Simulation summary

Task: estimate the r²SCAN ΔSCF on r²SCAN+rVV10 geometries result for an O atom (in C4CrO4; bonded to C; one of 2 alike) of reacted Cr(CO)6 (split into C4CrO4 (on Ru) and 2 × CO (on Ru)) on adsorbate-free Ru (0001) facet (at a coverage of 0.99/nm²) (remark: not checked against measurements; other products may be lower; a charge-transfer final state, so the main line may lie higher).
Answer: O 1s BE shift (after adding the work function of the surface without adsorbates, reference: O attached to C in Cr(CO)$_{6}$ vapor) -3.08 eV and final-state relaxation contribution to the O 1s chemical shift from oxygen bonded to carbon in the free Cr(CO)$_{6}$ molecule, vacuum-referenced by adding the adsorbate-free surface's work function -2.30 eV

Task: estimate the LAK ΔSCF on r²SCAN geometries result for an O atom (neighbours Zn at 1.91 Å (which has 4 O), Zn at 1.92 Å (4 O), In at 2.19 Å (4 O), Zn at 2.25 Å (4 O); 2.25 Å from the defect) at an O vacancy holding one H (charge +1; as H on metal; the missing O was bonded to 1 In, 1 Ga and 1 Zn; nearest metals Ga at 1.8 Å, In at 2.1 Å, Zn at 2.5 Å, Ga at 2.8 Å and Zn at 3.4 Å) in amorphous multicomponent oxide with In, Ga and Zn cations in a mole ratio of 1:2:1 (remark: not checked against measurements; a learned potential made the glass; without the cell's charged background, about 0.2 eV higher per unit of positive charge).
Answer: ΔBE(O 1s) relative to the O mean in the defect-free film -0.14 eV